Compound & Space group & Method & Volume increase of the magnetic state relative to the nonmagnetic state [%] & Σ$_M$ [%] \\
\hline
CaFeCuAs2 & P3m1 & r2SCAN & 6.80 & 1.31 \\